First-principles data

When HfZrCo2Zn (Imm2) is calculated with PET-OMat-S (machine-learned potential), the energy relative to the composition-weighted average of Hf2Co2Zn and Zr2Co2Zn in their Immm forms is 1.272 meV/atom.